DFT results

According to DFT (PBEsol), K2BaMgP2O8 in P-3m1 (-1.5% biaxial strain in the (0001) plane) has a volume per atom of 12.8 Å³ per atom.

At the AM05 level, ordered Ba0.5Sr0.5O in #166 (under biaxial strain of -3.6% in the (11-20) plane) shows a volume per atom of 18.2 Å³ per atom.